1. monoclinic SbIn3Se6 (space group P21/m, monoclinic): DFT-r2SCAN theoretical density 5.591 g/cm^3, mean distance to the closest neighbouring atom 2.626 Å, a 11.26 Å, lattice parameter b 4.052 Å, c 13.31 Å, β angle of the conventional unit cell 113.2 °